Simulation summary

Q: What does HSE06 give for a Si dangling bond (backed by three Si, a model of the Pb1 centre) with added S near the interface of Si₄O₅N₂/Si(001) (1.1 Å into the Si from interface 2) (remark: one site in one model; the site was built around H, so may be tight; a lower structure may be missing; the passivant also bonds to other atoms; not checked against measurements)?
A: The passivation reaction energy (negative if exothermic) exchanging atoms with orthorhombic S8 (Fermi level at mid-gap of Si) is 0.29 eV and the passivation reaction energy (negative if exothermic) from H₂S, releasing H₂, Fermi level at mid-gap of Si is 0.71 eV.